With HSE, we obtain for double perovskite AgKCs₂F₆ (remark: doubtful: a missing or small moment may come from starting with too little spin, or none) a mean density of states in a window of roughly ±0.2 eV centred on E_F of 1.038 states/eV per atom.
Calculations on InCdIr₄Sr₄Si₂ in I4mm, No. 107 with r²SCAN yield a lowest q = 0 optical phonon frequency ν_opt (minus sign if imaginary) of 58.97 cm-1.
With GGA-PBEsol, we obtain for Sc5FeSe6 in P-31m (on the lattice of Sc5FeTe6) a net spin moment of 0.24 μB/atom.
Calculations on WTiSi3C5 in P3m1 (-2.4% uniaxial strain along [11-20]) with SCAN+rVV10 yield a volume per atom of 11.2 A^3/atom.
With SOGGA11, we obtain for AlZnRh₂ in Fm3̄m, No. 225 (+2% [001] uniaxial strain) a volume per atom of 13.8 A^3/atom.
With MS0, we obtain for HfZrBa₂O₆ in P4/mmm, No. 123 a volume per atom of 14.7 A^3/atom.
Calculations on HgCd₄S₅ in R3m, No. 160 with r²SCAN yield an E_form of -0.70 eV/atom.
With GGA-PBEsol, we obtain for YCuBaSe₃ in P2₁/m, No. 11 (using the BaCuBiSe₃ cell parameters) a calculated band gap of 0.62 eV.